Calculated properties

[r2SCAN+rVV10] Ca2TiO4 [Fddd], neutral Ca vacancy, 28-atom cell: total spin magnetic moment of the cell = 2 Bohr magnetons, max. atomic spin moment m_s = 0.365 Bohr magnetons
[TASK] NiCO5 [P1] (remark: doubtful: the run may have ended in a false, metastable or unconverged electronic or spin state): max. atomic spin moment m_s = 1.477 Bohr magnetons
[rev-vdW-DF2] FeB-type hafnium monosilicide (001), 10.4 Å slab: density of states within about 0.2 eV of the Fermi energy = 0.617 states/eV per atom
[SOGGA] InGa6P7 [R3], neutral Ga vacancy (site 2 of 2), 28-atom cell (remark: doubtful: the moment doesn't fit the electron count, so bands are partly filled on this k-mesh): calculated maximum gap around the Fermi energy = 1.169 eV, calculated energy gap between occupied and unoccupied states = 0.000 eV
[HSE06] ZrCoPt2, (100) film, about 8 Å thick ({110} on the underlying tetragonal axes): vacuum work function = 4.41 eV
[PBEsol+DMFT] Zr2NbCN2 [I4/mmm], neutral Nb vacancy, 30-atom cell: largest screened d-shell local moment in the paramagnetic phase = 0.064 Bohr magnetons, largest instantaneous d-electron local moment = 1.631 Bohr magnetons
[PBEsol] PdHg (001) [P213], 13.0 Å slab: vacuum work function = 4.58 eV
[vdW-DF2] Hf3Co2Ga4 [P-6], Sn substituting for Ga (9-fold site), 8.33% Sn: density of states within about 0.4 eV of the Fermi energy = 0.485 states/eV per atom
[HSE06] Sn3Ge4C [P3m1], neutral Ge vacancy (site 3 of 4), 32-atom cell, from the pure elements (remark: doubtful: it includes the strain energy of another functional's geometry): ΔE_f = 1.72 eV
[r2SCAN+D3(BJ)] CoAsO4 [C2/m], sheet, 1 layer: formation energy from the elements = -1.23 eV atom⁻¹
[HSE06] HgZn3SSe3 (010) [Cm], 4.0 Å slab: valence band maximum below the vacuum level = 6.36 eV
[HSE06] Rb2NaP (10-10) [P63/mmc], 9.1 Å slab: CBM depth below vacuum = 2.01 eV
[HSE06] chalcostibite copper antimony disulphide [Pnma], point defect C_S (3-fold site), 6.25% C substitution (remark: doubtful: the cells may differ in a second way, such as a distortion that only some of them made, so their differences needn't come from the stated change): calculated maximum gap around the Fermi energy = 1.163 eV [measured: undoped CuSbS2 (Pnma): band gap = 1.5 eV]
[v2-sregTM] CaFeC, (100)-oriented slab, approximately 12 Å thick, indexed in the ordered unit cell, with Cd on the outermost Ca sites: density of states within about 0.2 eV of the Fermi energy = 0.496 states/eV per atom
[r2SCAN] Nb5WC2N4 [Imm2]: cell parameter a = 2.964 angstrom, unit cell dimension b = 17.18 angstrom, c lattice constant = 5.129 angstrom
[BEEF-vdW] Ti3Zn2Ga [C2/m], point defect Si_Ga, sublattice concentration 1/6 (remark: doubtful: it includes the strain energy of another functional's geometry): ΔE_sub = -0.33 eV
[HSE06] KAuTe2 [P4/mbm]: calculated maximum gap around the Fermi energy = 1.375 eV, calculated energy gap between occupied and unoccupied states = 1.375 eV
[r2SCAN] RuRhAl12 [Amm2], point defect V_Rh^0, 56 atoms/cell: density of states within about 0.4 eV of the Fermi energy = 0.311 states/eV per atom
[optB86b-vdW] Cr2FeAl [F-43m] (remark: doubtful): net spin moment = 0.26 Bohr magnetons per atom
[CHGNet 0.3.0 (machine-learned potential)] CaCoF4 (101) [I41/a], 9.4 Å slab: surface formation energy = 0.36 J m-2
[PET-MAD-S 1.6+D3(BJ) (machine-learned potential)] FrCdP [P4/nmm]: formation energy from the elements = -0.44 eV atom⁻¹
[HSE06] Li2TlAsSe3S [Cm]: calculated VBM–CBM gap = 1.71 eV
[PBEsol] Sc5Al3 [P4/mmm], (110) surface, 6.6 Å film: surface formation energy = 1.41 J m-2
[SevenNet-0 (machine-learned potential)] orthorhombic perovskite lanthanum indium oxide: formation energy from the elements = -2.55 eV atom⁻¹
[GAM] MgSbTe2Br [C2/m]: V/N = 36.0 A^3/atom
[PBEsol] CoPt (11-20) [R3m], 5.3 Å slab: net spin moment = 1.08 Bohr magnetons per atom
[PBEsol] Fe3Pt [R-3m], point defect Ag_Pt, sublattice concentration 1/8: density of states within about 0.4 eV of the Fermi energy = 0.780 states/eV per atom, spin polarization near E_F = -44.31 %, total spin magnetic moment of the cell = 68.3 Bohr magnetons, max. atomic spin moment m_s = 2.765 Bohr magnetons
[HSE06] SrRh2Ga2 [I4/mmm], (100) surface, 8.6 Å film: density of states within about 0.2 eV of the Fermi energy = 0.243 states/eV per atom
[PET-OMat-S (machine-learned potential)] Mo9NiSi6 [C2], point defect V_Si^0 (next to 8 Mo and 2 Si), 32-atom cell, chemical potentials of the pure elements: ΔE_f = 2.51 eV
[r2SCAN] HfSc2MnRu2 [I4/mmm]: density of states within about 0.4 eV of the Fermi energy = 0.576 states/eV per atom, spin polarization near E_F = -43.90 %, max. atomic spin moment m_s = 3.283 Bohr magnetons
[HSE06] Mg3YNi8 [R3m], point defect Cd_Mg (next to 4 Mg and 12 Ni), sublattice concentration 1/12 (remark: doubtful: it includes the strain energy of another functional's geometry): ΔE_sub = 0.60 eV
[HSE06] GdCuOSe (100) [P4/nmm], 3.9 Å slab: valence band maximum below the vacuum level = 4.61 eV